crystal; case; method; remark; result
the reaction H2* + F* → HF* + H* on Mo(111); -; r²SCAN+rVV10//rev-vdW-DF2; not checked against measurements; reaction energy (each species adsorbed separately) 0.54 eV
p(2×2)-O/Ir(111) (0.25 ML, fcc hollow); "C atom (in C5MoO5; bonded to O and Mo; C-O 1.14 Å, C-Mo 2.00 Å; one of 2 alike) of reacted Mo(CO)6 (split into C5MoO5 (on Ir and O) and CO (on Ir)), adsorption density 0.98 nm⁻²"; r²SCAN on r²SCAN+rVV10 geometries; other products may be lower; "Bader charge of C (ground state) 0.95 e; Bader charge of C (with the core hole, counting its charge) 0.34 e; adsorbate's gain of Bader electrons with the core hole (which overstates the charge transfer) 0.94; range of the initial-state C 1s shifts over the like atoms (highest less lowest) 0.16 eV"